* AlN, Ru atom occupying an Al lattice site (Ru_Al), charge +2, spin 1/2, about Cs symmetry, nucleus: Al with 4 N at 1.86 to 1.96 Å, 3.18 Å from the atom with the most spin, mean of 2 alike: DD-PBE0 on HSE06 geometries (remark: the isotropic part lacks core polarization) a_iso(²⁷Al) 14.7 MHz, axial part b of the aluminum-27 hyperfine interaction (A∥ = A_iso + 2b) 2.25 MHz
* α-Al2O3 in #167, Rh atom occupying an Al lattice site (Rh_Al), charge -2, spin 1, about C3 symmetry, nucleus: Al with 6 O at 1.78 to 2.00 Å, 3.59 Å from the atom with the most spin, mean of 3 alike: DD-PBE0 on HSE06 geometries (remark: the isotropic part lacks core polarization) a_iso(²⁷Al) 1.09 MHz, axial part b of the aluminum-27 hyperfine interaction (A∥ = A_iso + 2b) 0.40 MHz